First-principles data

Formula	Space group	System	lab value	Method	Remark	Total magnetic moment per atom [μB per atom]
monoclinic FeTaO4 (iron(III) tantalate)	P21/c, #14	-	-	DFT (LDA)	not the ground state	0.77
tetragonal MnFePtNi9	P4mm, #99	(110) in-plane biaxial strain of +2%	-	DFT (r2SCAN)	-	1.15
orthorhombic calcium manganite	-	spins antiparallel between neighbouring (010) planes	-	mBJ	-	0.00
CuNiCrF6	P321	-	-	DFT (r2SCAN)	-	0.56
tetragonal Pb2FeNbO6	P4/mmm, #123	under uniaxial strain of -1% in the [001] direction	-	DFT-PBE	not the ground state	0.40
triclinic NiSb2F12 (nickel(II) hexafluoroantimonate)	P-1, #2	-	-	r2SCAN+rVV10	-	0.13
NiO	-	sheet, -0.75% biaxial strain in its plane	-	DFT-PBEsol	-	0.52
cubic Ti2MnOs	Fm-3m, #225	at a pressure of 1.5 GPa	-	SCAN	-	0.13
Li4NbFe3O8	C2/m	-	-	DFT (r2SCAN)	-	0.24
EuGeN2	P3m1	-	-	DFT-PBEsol	-	1.68
orthorhombic Cu2FeSnS4 (CFTS)	Fmm2, #42	under uniaxial strain of +0.5% in the [100] direction	-	PBE0	-	0.00
CrVO4-type iron phosphate	-	-	-	hybrid DFT (HSE06)	-	0.83
Tl2VCS	P-6m2	-	-	DFT (r2SCAN)	-	0.21
tetragonal CaCo11O16	P-4m2, #115	-	-	DFT (r2SCAN)	-	0.11
LiMnO2	P2/c	+1.5% shear strain between [001] and [010]	-	PBE+U	-	0.00
ErAs	Fm-3m	-	-	WC	not the ground state	1.37
rhombohedral MnHgTe2	R3m, #160	-	-	DFT-PBEsol	not the ground state	1.23
cubic Mg6Fe16P7	Fm-3m, #225	-	-	DFT-PBE	-	0.23
trigonal LiCrPBr	P3m1, #156	(0001) in-plane biaxial strain of +3%	-	DFT-PBEsol	-	0.75
rhombohedral ZnFeC2O6	R-3, #148	-	-	AM05+U	-	0.40
tetragonal NaLaVO4	I4mm, #107	ferromagnetic order	-	revPBE	-	0.11
hexagonal WVSe4	P-6m2, #187	under uniaxial strain of -1.5% in the [1-100] direction	-	vdW-DF-cx	-	0.14
tetragonal Ba2TiMnSb4	I-4m2, #119	under +2.25% shear between [110] and [001]	-	DFT-PBE	doubtful	0.38
cubic Sr2MgReO6	Fm-3m, #225	at a pressure of 20 GPa	-	BLYP	-	0.00
TiTa3Co8	P-4m2	-	-	DFT (r2SCAN)	-	0.91
Ag2MnSiO4	P-3m1	+4.5% biaxial strain in the (0001) plane, other dimensions held	-	PBE+D3(BJ)	-	0.35
CaZrFe4	F-43m	-	-	DFT (r2SCAN)	-	1.14
MnPtSb	P42/mmc	-	MnPtSb (F-43m): saturation moment per atom = 1.32 μB (ground state)	revTPSS	-	1.51
rhombohedral AlCo	R-3m, #166	-	-	DFT-PBEsol	-	0.30
monoclinic Na2NiTiO4	P2/m, #10	(100) in-plane biaxial strain of -0.75%	-	RPBE+U	-	0.25
monoclinic AgMnSi3O8	Pc, #7	-	-	DFT (r2SCAN)	-	0.31
La2FeScO6	R-3	-	-	r2SCANh	not the ground state	0.50